Calculated properties

With r2SCAN on r2SCAN+rVV10 geometries, we obtain for a surface Co atom (bonded to 9 Co, and to S of the adsorbate; 0.1 Å above the adsorbate-free surface's top heavy atom; one of 3 alike) beside reacted SF4 (split into F2S (on Co) and 2 × F (on Co)) on bare Co(0001) (coverage 1.19 per nm²) (remark: other products may be lower) a Q$_{Bader}$ of Co (ground state) of 0.02 e, a Bader charge on core-ionised Co, counting the hole's positive charge of -0.06 e, a ground-state spin moment localized on Co of 1.48 μ_B, a local spin moment m$_{s}$(Co) with the core hole present of 0.36 μ_B and a difference between the highest and lowest initial-state Co 2p3/2 shifts of like atoms of 0.07 eV.